According to r²SCAN+rVV10, Cs2KUTe4 [P2/m, #10] has a Cs 5p electron count per atom (filled states) of 6.0, a centroid of the occupied Cs 5p PDOS (E_VBM = 0) of -8.74 eV, a K 3p electron count per atom (filled states) of 6.0, a centroid of the occupied K 3p PDOS (E_VBM = 0) of -13.31 eV, a U 6d electron count per atom (filled states) of 2.6 and a U 5f electron count per atom (filled states) of 2.9.
At the r2SCAN level, Ti4NbC4 [I4/m, #87] shows a stiffness coefficient c11 of 455 GPa, a stiffness coefficient c12 of 89.9 GPa, a stiffness coefficient c13 of 111 GPa, a stiffness coefficient c33 of 464 GPa, a stiffness coefficient c44 of 139 GPa and a stiffness coefficient c66 of 168 GPa.
According to r2SCAN, Sc3PtO [Cmcm, #63] has a CIELAB lightness L* of 75, an a* of -1, a yellowness (b*) of 19 and a C* of 19.
At the HSE06 level, C16H8O10Sc2 [I4122] shows a calculated lowest direct bandgap of 4.05 eV and a calculated band gap including spin-orbit coupling of 4.05 eV.
According to r²SCAN+rVV10, GaAl2Sb3 [Cc, #9] has an E(VB) − E(VB−1) of 0.00 eV.
According to r2SCAN, TaRuSi [Pnma, #62] has a ρλ figure of merit along the worst transport axis of 22.4 ×10⁻¹⁶ Ω m².
According to r2SCAN, PtAgB [R-3m, #166] has a Pt 5d electron count per atom (filled states) of 8.8, a normalized first moment of the occupied Pt 5d projected density of states about EF of -4.72 eV, an Ag 4d electron count per atom (filled states) of 9.9, a normalized first moment of the occupied Ag 4d projected density of states about EF of -4.79 eV, a B 2p electron count per atom (filled states) of 2.4 and a normalized first moment of the occupied B 2p projected density of states about EF of -6.14 eV.
At the HSE06 level, Mg2NiI6 [P-31m, #162] shows a highest Ni on-site moment magnitude within atom-centered spheres of 1.57 Bohr magnetons.
According to r2SCAN, Ca2Au3 [Immm] has an interband part of Im ε(ω) at a photon energy of 3 eV of 5.7 and an interband part of Im ε(ω) at a photon energy of 5 eV of 5.2.
According to r2SCAN, Ta3VGe2C2 [P3m1, #156] has an ε′(633 nm) of -0.54 and a dielectric loss factor ε″ at 633 nm wavelength of 18.
According to r2SCAN, SrMg9Ag3 [C2/m, #12] has a strontium 4d density of states at the Fermi energy per eV per strontium atom of 1.42 and a silver 4d density of states at the Fermi energy per eV per silver atom of 0.038.
According to r²SCAN+rVV10, C26H24CoF2N8O10 [P-1, #2] has a net spin moment of 0.04 μB per atom.
According to r2SCAN, MgInIO6 [P-31c] has an O 2p electron count per atom (filled states) of 5.0 and a centroid of the occupied O 2p PDOS (E_VBM = 0) of -2.35 eV.
According to r2SCAN, BeZnSn2As4 [I-4] has a mean Bader atomic volume of beryllium of 2.8 Å³, a mean Bader atomic volume of zinc of 15.8 Å³, a mean Bader atomic volume of tin of 24.4 Å³ and a mean Bader atomic volume of arsenic of 30.6 Å³.
According to r2SCAN, MoSb2Se [P21/c, #14] has a calculated bandgap of 0.00 eV.
At the r2SCAN level, La6RuRh [R-3, #148] shows an absolute value of eQV_zz/h at the ruthenium nucleus of 0.954 MHz, a max. NQR freq. (Ru) of 0.286 MHz, an electric field gradient (EFG) Vzz at rhodium nuclei of 0.55 ×10²¹ V/m² and a Rh quadrupolar asymmetry parameter ηQ of 0.00.
According to r2SCAN, Fe3Zn [Cmmm, #65] has a ρλ figure of merit along the worst transport axis of 81.7 ×10⁻¹⁶ Ω m².
According to r²SCAN+SOC, SrPdF4 [Fddd, #70] has an electronic band gap at the r2SCAN+SOC level of 1.35 eV.
At the r2SCAN level, Mg2Cu3In3 [P63/mcm, #193] shows an absorption cross section per particle volume (C_abs/V) for a small sphere immersed in water, 400 to 700 nm of 8.1 μm²/μm³ and an absorption cross section per particle volume (C_abs/V) for a small sphere immersed in water, 700 to 1350 nm of 2.6 μm²/μm³.
According to r2SCAN, Ag2In [Cmcm, #63] has a shortest Ag–Ag distance of 2.92 Å and a minimum silver–indium bond distance d_min of 2.95 Å.
At the r2SCAN level, BaFeRhAs2 [I-4m2] shows an As 4s electron count per atom (filled states) of 1.7, a normalized first moment of the occupied As 4s projected density of states about EF of -11.69 eV, an As 4p electron count per atom (filled states) of 4.0 and a normalized first moment of the occupied As 4p projected density of states about EF of -3.79 eV.
According to r2SCAN, SrZnTi2O6 [C2/c, #15] has a hole effective mass at 3° from the normal to the bc plane of 1.5 m_0, a hole effective mass along the b axis of 3.9 m_0 and an effective hole mass along a direction tilted 3° from the c axis of 7.6 m_0.
According to r2SCAN, MnZn2H5 [Imm2, #44] has an effective electron mass in the c direction of 1.3 m_0, an electron effective mass along b of 1.5 m_0 and an a-axis electron effective mass of 6.2 m_0.
At the r2SCAN level, Mg3MnN3 [P63/mmc] shows a minimum manganese–nitrogen bond distance d_min of 1.76 Å and a minimum magnesium–nitrogen bond distance d_min of 2.12 Å.